{"formula": "ZrPS", "sg": "P4/nmm", "xc": "r²SCAN", "Zr 4d electron count per atom (filled states)": 2.9, "P 3p electron count per atom (filled states)": 3.4, "centroid of the occupied P 3p PDOS (E_F = 0) [eV]": -5.02, "S 3p electron count per atom (filled states)": 4.6, "centroid of the occupied S 3p PDOS (E_F = 0) [eV]": -4.76}
{"formula": "CaY3Pd12", "sg": "P4/mmm", "xc": "r²SCAN", "Y 4d electron count per atom (filled states)": 2.0, "centroid of the occupied Y 4d PDOS (E_F = 0) [eV]": -2.79, "Pd 4d electron count per atom (filled states)": 9.4, "centroid of the occupied Pd 4d PDOS (E_F = 0) [eV]": -2.45}
{"formula": "NbTaSc2C4", "sg": "P2/m", "xc": "r²SCAN", "Sc 3d electron count per atom (filled states)": 1.8, "Ta 5d electron count per atom (filled states)": 3.5, "Nb 4d electron count per atom (filled states)": 3.8, "C 2p electron count per atom (filled states)": 3.3, "centroid of the occupied C 2p PDOS (E_F = 0) [eV]": -2.84}
{"formula": "AlPd2La", "sg": "Pnma", "xc": "r²SCAN", "Al 3p electron count per atom (filled states)": 2.1, "centroid of the occupied Al 3p PDOS (E_F = 0) [eV]": -2.63}
{"formula": "MnC4N6", "sg": "P42/mnm", "xc": "r²SCAN", "Mn 3d electron count per atom (filled states)": 5.2, "occupied Mn 3d band center relative to the valence band maximum [eV]": -1.90, "C 2p electron count per atom (filled states)": 1.8, "occupied C 2p band center relative to the valence band maximum [eV]": -5.19, "N 2p electron count per atom (filled states)": 3.5, "occupied N 2p band center relative to the valence band maximum [eV]": -4.55}
{"formula": "LuTlFr2F6", "sg": "Fm-3m", "xc": "r²SCAN", "Lu 4f electron count per atom (filled states)": 14, "occupied Lu 4f band center relative to the valence band maximum [eV]": -1.20, "F 2p electron count per atom (filled states)": 5.7, "occupied F 2p band center relative to the valence band maximum [eV]": -2.80}
{"formula": "C11H10N2O6", "sg": "P-1", "xc": "r²SCAN+rVV10", "N 2p electron count per atom (filled states)": 2.7, "occupied N 2p band center relative to the valence band maximum [eV]": -6.76}
{"formula": "AuAsTe", "sg": "Cm", "xc": "r²SCAN+rVV10", "Te 5s electron count per atom (filled states)": 1.9, "centroid of the occupied Te 5s PDOS (E_F = 0) [eV]": -11.68, "Te 5p electron count per atom (filled states)": 4.1, "centroid of the occupied Te 5p PDOS (E_F = 0) [eV]": -3.53}
{"formula": "Ba6PoSe5", "sg": "C2/m", "xc": "r²SCAN+rVV10", "Ba 5p electron count per atom (filled states)": 6.0, "occupied Ba 5p band center relative to the valence band maximum [eV]": -12.25, "Po 6p electron count per atom (filled states)": 5.4, "occupied Po 6p band center relative to the valence band maximum [eV]": -0.61, "Se 4p electron count per atom (filled states)": 5.5, "occupied Se 4p band center relative to the valence band maximum [eV]": -1.09}
{"formula": "PuCa2TlBr8", "sg": "P2/m", "xc": "r²SCAN+U", "Tl 6s electron count per atom (filled states)": 2.0, "occupied Tl 6s band center relative to the valence band maximum [eV]": -3.33, "Tl 6p electron count per atom (filled states)": 0.8, "Pu 6d electron count per atom (filled states)": 1.8, "Pu 5f electron count per atom (filled states)": 5.2, "occupied Pu 5f band center relative to the valence band maximum [eV]": -0.94}
{"formula": "ordered Ta0.5Nb0.5Mo", "sg": "F-43m", "xc": "r²SCAN", "Ta 5d electron count per atom (filled states)": 3.9, "centroid of the occupied Ta 5d PDOS (E_F = 0) [eV]": -1.97, "Nb 4d electron count per atom (filled states)": 4.3, "centroid of the occupied Nb 4d PDOS (E_F = 0) [eV]": -2.01, "Mo 4d electron count per atom (filled states)": 5.2, "centroid of the occupied Mo 4d PDOS (E_F = 0) [eV]": -2.19}
{"formula": "C9H8N2O6", "sg": "P-1", "xc": "r²SCAN+rVV10", "C 2p electron count per atom (filled states)": 2.5, "occupied C 2p band center relative to the valence band maximum [eV]": -5.32, "H 1s electron count per atom (filled states)": 0.5, "occupied H 1s band center relative to the valence band maximum [eV]": -6.11, "O 2p electron count per atom (filled states)": 4.5, "occupied O 2p band center relative to the valence band maximum [eV]": -4.10}